Simulation summary

| Crystal | Symmetry | System | Method | Remark | Result |
|---|---|---|---|---|---|
| PdNi6Cu2Sn3 | #164 | - | optB86b-vdW | - | N(E) within ~0.4 eV of EF 0.553 states/eV per atom |
| zinc telluride | #63 | - | WC | - | N(E) within ~0.4 eV of EF 0.288 states/eV per atom |
| La2BiSb3 | #39 | biaxially strained by -3% in the (001) plane | DFT (LDA) | doubtful | N(E) within ~0.4 eV of EF 0.421 states/eV per atom |
| CdMnSSe | #160 | biaxially strained by +1% in the (0001) plane | DFT-PBEsol | - | N(E) within ~0.4 eV of EF 0.157 states/eV per atom; maximum local spin moment 4.156 Bohr magnetons; strain energy per atom 1.298 meV per atom; mean in-plane stress σ∥ (positive = tensile) 1.139 GPa |
| MnFeNi2 | Imm2 | - | DFT-PBEsol | - | N(E) within ~0.4 eV of EF 1.365 states/eV per atom; maximum local spin moment 2.273 Bohr magnetons |
| Fe3CoNi8 | #10 | +2.25% uniaxial strain parallel to [001] | DFT-r2SCAN | - | N(E) within ~0.4 eV of EF 0.567 states/eV per atom; spin polarization around the Fermi energy -48.65 %; maximum local spin moment 3.204 Bohr magnetons |
| Pb3ZrNb2O9 | #123 | biaxially strained by -1% in the (001) plane | DFT-PBEsol | - | N(E) within ~0.4 eV of EF 0.291 states/eV per atom; strain energy per atom 3.653 meV per atom; mean in-plane stress σ∥ (positive = tensile) -4.058 GPa |
| TaVSn2S6TeSe | #156 | biaxially strained by +1.6% in the (0001) plane | DFT-r2SCAN | - | N(E) within ~0.4 eV of EF 0.329 states/eV per atom; spin polarization around the Fermi energy 40.64 %; maximum local spin moment 1.444 Bohr magnetons |
| Sr2RuSnO6 | P4/mbm | - | DFT-PBE | - | N(E) within ~0.4 eV of EF 0.276 states/eV per atom; spin polarization around the Fermi energy -47.08 %; maximum local spin moment 1.334 Bohr magnetons |
| Ti7NiSi8 | #6 | (001) plane strained biaxially by -2.25%, remaining dimensions unchanged | DFT-PBEsol | - | N(E) within ~0.4 eV of EF 0.530 states/eV per atom; strain energy per atom 19.15 meV per atom; mean in-plane stress σ∥ (positive = tensile) -9.153 GPa |
| ordered VNiSn0.25Si0.75 | #215 | - | DFT (LDA) | - | N(E) within ~0.4 eV of EF 0.959 states/eV per atom; spin polarization around the Fermi energy 68.77 %; maximum local spin moment 1.072 Bohr magnetons |
| Hf5TaCN5 | #156 | external pressure of 8 GPa | DFT-r2SCAN | - | N(E) within ~0.4 eV of EF 0.266 states/eV per atom |